Calculated properties

Compound	Symmetry	Theory	Result
trigonal SrLa3Al8	#156	r2SCAN	average QTAIM charge of Sr 1.19 e; average QTAIM charge of La 1.10 e; average QTAIM charge of Al -0.56 e
monoclinic C12H13Cl3O	#4	r²SCAN+rVV10	average QTAIM charge of C 0.10 e; average QTAIM charge of H 0.06 e; average QTAIM charge of O -1.18 e; average QTAIM charge of Cl -0.28 e
rhombohedral Tl4CaCdO8	#160	r2SCAN	average QTAIM charge of Tl 1.56 e; average QTAIM charge of Ca 1.59 e; average QTAIM charge of Cd 1.30 e; average QTAIM charge of O -1.14 e
HgAt2O6	P21	r2SCAN	average QTAIM charge of Hg 1.19 e; average QTAIM charge of At 2.77 e; average QTAIM charge of O -1.12 e
trigonal KCeMgBr6	#163	r²SCAN+U	average QTAIM charge of K 0.87 e; average QTAIM charge of Ce 2.01 e; average QTAIM charge of Mg 1.72 e; average QTAIM charge of Br -0.77 e
hexagonal Y3PtGa3Si2	#189	r2SCAN	average QTAIM charge of Y 1.60 e; average QTAIM charge of Pt -1.68 e; average QTAIM charge of Ga -0.03 e; average QTAIM charge of Si -1.51 e
hexagonal ScHfTi	#187	r2SCAN	average QTAIM charge of Sc 1.01 e; average QTAIM charge of Hf -0.47 e; average QTAIM charge of Ti -0.54 e
orthorhombic K2CuNiO4	#43	r²SCAN+U	average QTAIM charge of K 0.87 e; average QTAIM charge of Cu 1.17 e; average QTAIM charge of Ni 1.30 e; average QTAIM charge of O -1.05 e
monoclinic Cs2NaNiF6	#12	r²SCAN+U	average QTAIM charge of Cs 0.92 e; average QTAIM charge of Na 0.90 e; average QTAIM charge of Ni 1.73 e; average QTAIM charge of F -0.75 e
orthorhombic Cr2RhIr	#65	r2SCAN	average QTAIM charge of Cr 0.88 e; average QTAIM charge of Rh -0.71 e; average QTAIM charge of Ir -1.05 e
orthorhombic ScRh6Al5	#65	r2SCAN	average QTAIM charge of Sc 1.57 e; average QTAIM charge of Rh -1.91 e; average QTAIM charge of Al 1.98 e
TiIrGe	P-62c	r2SCAN	average QTAIM charge of Ti 1.54 e; average QTAIM charge of Ir -1.56 e; average QTAIM charge of Ge 0.03 e
triclinic RbHIF7	#2	r2SCAN	average QTAIM charge of Rb 0.94 e; average QTAIM charge of H 0.74 e; average QTAIM charge of I 3.19 e; average QTAIM charge of F -0.70 e
RbTlSiTe2S	C2/m	r²SCAN+rVV10	average QTAIM charge of Rb 0.81 e; average QTAIM charge of Tl 0.45 e; average QTAIM charge of Si 1.70 e; average QTAIM charge of Te -0.77 e; average QTAIM charge of S -1.41 e
orthorhombic Y5Sn2Si2	#64	r2SCAN	average QTAIM charge of Y 1.57 e; average QTAIM charge of Sn -1.92 e; average QTAIM charge of Si -2.01 e
tetragonal Ca2MgIr3Ga4	#115	r2SCAN	average QTAIM charge of Ca 1.43 e; average QTAIM charge of Mg 1.54 e; average QTAIM charge of Ir -1.61 e; average QTAIM charge of Ga 0.11 e
rhombohedral La2Ni16Cu	#160	r2SCAN	average QTAIM charge of La 1.49 e; average QTAIM charge of Ni -0.19 e; average QTAIM charge of Cu 0.04 e
tetragonal Ca5Cu2Au	#140	r2SCAN	average QTAIM charge of Ca 1.25 e; average QTAIM charge of Cu -1.70 e; average QTAIM charge of Au -2.78 e
tetragonal Ba3Zr2O6	#139	r2SCAN	average QTAIM charge of Ba 1.44 e; average QTAIM charge of Zr 2.09 e; average QTAIM charge of O -1.42 e
trigonal CsNaPbCl6	#149	r²SCAN+rVV10	average QTAIM charge of Cs 0.90 e; average QTAIM charge of Na 0.88 e; average QTAIM charge of Pb 1.78 e; average QTAIM charge of Cl -0.59 e
monoclinic Ca2LaYTe4	#10	r²SCAN+rVV10	average QTAIM charge of Ca 1.42 e; average QTAIM charge of La 1.52 e; average QTAIM charge of Y 1.70 e; average QTAIM charge of Te -1.52 e
monoclinic KLi2Bi3Se6	#12	r²SCAN+rVV10	average QTAIM charge of K 0.77 e; average QTAIM charge of Li 0.91 e; average QTAIM charge of Bi 1.17 e; average QTAIM charge of Se -1.01 e
trigonal NaScVBr6	#163	r²SCAN+U+rVV10	average QTAIM charge of Na 0.88 e; average QTAIM charge of Sc 1.93 e; average QTAIM charge of V 1.36 e; average QTAIM charge of Br -0.70 e
tetragonal KLiU2S5	#140	r2SCAN	average QTAIM charge of K 0.84 e; average QTAIM charge of Li 0.88 e; average QTAIM charge of U 2.11 e; average QTAIM charge of S -1.19 e